DFT results

compound & symmetry & system & measured & theory & remark & result \\
\hline
Ca2TeO5 & C2/c & - & - & SevenNet-0 (machine-learned potential) & - & Voigt–Reuss–Hill shear modulus 48.97 GPa; aggregate Young's modulus Y (VRH) 124.2 GPa; VRH Poisson's ratio 0.268; longitudinal acoustic velocity (polycrystalline average) 5.856 km s⁻¹; vt (polycrystal) 3.298 km s⁻¹; elastic Debye temperature θD 461.4 K \\
HgI2-type zinc chloride & - & - & - & DFT (LDA) & - & Voigt–Reuss–Hill shear modulus 13.08 GPa; aggregate Young's modulus Y (VRH) 35.45 GPa; elastic stiffness c11 82.82 GPa; elastic stiffness c12 16.54 GPa; elastic stiffness c13 33.09 GPa \\
Cd6S3Se2Te & Cm & - & - & PET-MAD-S 1.6+D3(BJ) (machine-learned potential) & - & Voigt–Reuss–Hill shear modulus 14.05 GPa; aggregate Young's modulus Y (VRH) 38.76 GPa \\
In2GaSb3 & I-4m2 & - & - & DFT-PBE & doubtful & Voigt–Reuss–Hill shear modulus 20.44 GPa; aggregate Young's modulus Y (VRH) 52.19 GPa; elastic stiffness c11 68.09 GPa; elastic stiffness c12 19.33 GPa; elastic stiffness c13 29.01 GPa; elastic stiffness c33 59.74 GPa \\
RuAsP & Pmn21 & - & - & rev-vdW-DF2 & - & Voigt–Reuss–Hill shear modulus 120.9 GPa; aggregate Young's modulus Y (VRH) 291.8 GPa; VRH Poisson's ratio 0.206; longitudinal acoustic velocity (polycrystalline average) 6.764 km s⁻¹; vt (polycrystal) 4.113 km s⁻¹ \\
HfCoSi & F-43m & - & - & SevenNet-0 (machine-learned potential) & - & Voigt–Reuss–Hill shear modulus 56.69 GPa; aggregate Young's modulus Y (VRH) 152.8 GPa; elastic stiffness c11 264.6 GPa; elastic stiffness c12 118.4 GPa; elastic stiffness c44 47.79 GPa; VRH Poisson's ratio 0.348 \\
titanium orthosilicate & F-43m & - & - & MACE-MPA-0 (machine-learned potential) & - & Voigt–Reuss–Hill shear modulus 26.73 GPa; aggregate Young's modulus Y (VRH) 73.93 GPa; VRH Poisson's ratio 0.383; longitudinal acoustic velocity (polycrystalline average) 8.711 km s⁻¹; vt (polycrystal) 3.796 km s⁻¹; elastic Debye temperature θD 463.5 K \\
ZrCrN2 & P4/mmm & - & - & MACE-MPA-0 (machine-learned potential) & - & Voigt–Reuss–Hill shear modulus 100.8 GPa; aggregate Young's modulus Y (VRH) 261.9 GPa; elastic stiffness c11 372.1 GPa; elastic stiffness c12 170.6 GPa; elastic stiffness c13 115.1 GPa; elastic stiffness c33 413.4 GPa \\
cubic strontium zirconate & Pm-3m & - & SrZrO3 (perovskite, Pnma): Young's modulus = 170 GPa & DFT-PBE & - & Voigt–Reuss–Hill shear modulus 89.80 GPa; aggregate Young's modulus Y (VRH) 225.4 GPa; elastic stiffness c11 313.2 GPa; elastic stiffness c12 73.36 GPa; elastic stiffness c44 73.89 GPa \\
Cd6S3SeTe2 & P3m1 & - & - & PET-OMat-S (machine-learned potential) & - & Voigt–Reuss–Hill shear modulus 12.61 GPa; aggregate Young's modulus Y (VRH) 34.53 GPa; elastic stiffness c11 63.76 GPa; elastic stiffness c12 36.22 GPa; elastic stiffness c13 30.87 GPa; elastic stiffness c33 71.74 GPa \\
TlAu3O2 & P-3m1 & - & - & MACE-MPA-0 (machine-learned potential) & doubtful: it relaxed to a cell whose proportions differ from the given one's by over 8% & Voigt–Reuss–Hill shear modulus 4.88 GPa; aggregate Young's modulus Y (VRH) 13.23 GPa; elastic stiffness c11 31.99 GPa; elastic stiffness c12 19.46 GPa; elastic stiffness c13 10.89 GPa; elastic stiffness c33 12.97 GPa \\
In4Al2P3Sb2As & Cm & - & - & PET-OMAD-S (machine-learned potential) & - & Voigt–Reuss–Hill shear modulus 25.88 GPa; aggregate Young's modulus Y (VRH) 67.63 GPa; VRH Poisson's ratio 0.307; empirical-model Hv 3.907 GPa; longitudinal acoustic velocity (polycrystalline average) 4.398 km s⁻¹; vt (polycrystal) 2.321 km s⁻¹ \\
TiBiFe2O6 & R3 & - & - & CHGNet 0.3.0 (machine-learned potential) & - & Voigt–Reuss–Hill shear modulus 34.31 GPa; aggregate Young's modulus Y (VRH) 93.30 GPa; elastic stiffness c11 186.9 GPa; elastic stiffness c12 108.5 GPa; elastic stiffness c13 78.66 GPa; elastic stiffness c33 126.5 GPa \\
gallium(II) sulfide & P63mc & - & - & PBE+D3(BJ) & - & Voigt–Reuss–Hill shear modulus 21.76 GPa; aggregate Young's modulus Y (VRH) 53.92 GPa; elastic stiffness c11 111.5 GPa; elastic stiffness c12 28.83 GPa; elastic stiffness c13 10.18 GPa \\
ScPd2In & Fm-3m & cell parameters taken from ScAg2In & - & PET-OMat-S (machine-learned potential) & - & Voigt–Reuss–Hill shear modulus 22.44 GPa; aggregate Young's modulus Y (VRH) 61.12 GPa; elastic stiffness c11 89.11 GPa; elastic stiffness c12 66.12 GPa; elastic stiffness c44 35.04 GPa; VRH Poisson's ratio 0.362 \\
ordered MgS0.5Se0.5 & R3m & - & - & DFT-PBEsol & - & Voigt–Reuss–Hill shear modulus 16.58 GPa; aggregate Young's modulus Y (VRH) 45.02 GPa; elastic stiffness c11 80.85 GPa; elastic stiffness c12 41.20 GPa; elastic stiffness c13 35.81 GPa \\